AuMnO2 (C2/m), on the lattice of AgMnO2 by PBEsol+SOC → magnetic moment 0.99 μ_B/atom
HfSe2 (#62) by PBEsol → volume 19.9 Å³/atom
ZrWMoN2 (#9) by MACE-MPA-0 (machine-learned potential) → min. optical phonon freq. at Γ (imag. as negative) 34.09 cm⁻¹
CrPtPdCu (#22) by HSE06 → DOS within ~0.4 eV of EF 0.438 states/eV per atom, spin polarization near the Fermi level 46.60 %, maximum local spin moment 3.430 μB
SrMgS4 (#23) by MACE-MPA-0 (machine-learned potential) → bulk modulus B0 48 GPa
Zn3Al (R-3m) by PBEsol → heat of formation 0.02 eV/atom
ZnPdP (F-43m) by HSE12s → bulk modulus B0 116 GPa
AgBiF4 (I41/amd) by r²SCAN+D4 → volume 15.0 Å³/atom
V3N2 (#167) by HSE06 → DOS within ~0.2 eV of EF 0.453 states/eV per atom
CdY2ScN (#123) by sX-LDA → computed bandgap energy 0.00 eV
Ga4N3As (#156), -1.5% biaxial strain in the (10-10) plane by LDA → DOS within ~0.2 eV of EF 0.095 states/eV per atom
Na3AuO (#221) by LDA → volume 17.6 Å³/atom
VMoF6 (#148), +1.5% uniaxial strain along [11-20] by PBEsol → min. optical phonon freq. at Γ (imag. as negative) 101.1 cm⁻¹
TaBiV2O10 (#38) by PET-OMat-S (machine-learned potential) → volume 16.6 Å³/atom
WTi3C4 (#139) by HSE06 → computed bandgap energy 0.00 eV
TaO (R-3m) by TPSS → DOS within ~0.2 eV of EF 0.431 states/eV per atom, average Fermi velocity 7.745 10⁵ m/s
Ag2HgGeSSe3 (Cm), +1% biaxial strain in the (001) plane, other dimensions held by HSE12s → computed direct band gap 0.808 eV
ZrTiPd (#129), +1.6% biaxial strain in the (001) plane by r²SCAN → min. optical phonon freq. at Γ (imag. as negative) 82.67 cm⁻¹
Ti4SiCN2 (#25) by PET-OMat-S (machine-learned potential) → min. optical phonon freq. at Γ (imag. as negative) 113.9 cm⁻¹
Cu2InBTe3Se (#1) by HSE06 → volume 24.7 Å³/atom
CsScCdF6 (P312) by r²SCAN → min. optical phonon freq. at Γ (imag. as negative) 58.86 cm⁻¹, relative permittivity εr (electronic contribution, averaged over directions) 2.034, mean long-wavelength refractive index 1.426, signed birefringence (nε − nω) -0.047
rutile IrO2 by r²SCAN+SOC → DOS within ~0.4 eV of EF 0.441 states/eV per atom
Ta3MoC4 (#47) by PET-MAD-S 1.6 (machine-learned potential) → min. optical phonon freq. at Γ (imag. as negative) -128.6 cm⁻¹
Ag2SiTe3 (#14) by r²SCAN → volume 29.6 Å³/atom
MgIn4As4Se (#160) by r²SCAN (remark: doubtful: the gap is so narrow that the bands may be inverted) → electron effective mass 0.03 m₀
W3Te2S4 (P1) by HSE06 → electron effective mass 0.65 m₀
Ti2GeO (#160) by LDA → volume 12.2 Å³/atom
InSe (#12), -1.5% uniaxial strain along [001] by vdW-DF2 → strain energy per atom 0.231 meV atom⁻¹, axial stress under uniaxial loading (tensile positive) -0.123 GPa
MgAl2O4 spinel (#227), +1.6% uniaxial strain along [110], other dimensions held by r²SCAN → strain energy per atom 2.568 meV atom⁻¹, axial stress under uniaxial loading (tensile positive) 5.857 GPa
BaLaFeO4 (#107) by PBEsol → magnetic moment 0.49 μ_B/atom
Mg3ZnO4 (#166), -1.5% uniaxial strain along [0001] by PBEsol → computed bandgap energy 3.39 eV
Zn4SnGe3N8 (#1) by PET-MAD-S 1.6 (machine-learned potential) → isotropic aggregate VS 3.860 km s⁻¹, θD^el 560.7 K